DFT results

According to r2SCAN, TiNi₁₂Ga₃ (#123) has a volume of 11.1 Å³/atom.
At the r2SCAN level, BaMg₂GaGe (#107) shows a volume of 25.2 Å³/atom.
At the r²SCAN+rVV10 level, C₂₄H₃₄O₆ (#5) shows a volume of 8.5 Å³/atom.
According to r2SCAN, Mg₄PdPt₂Au (#166) has a volume of 16.0 Å³/atom.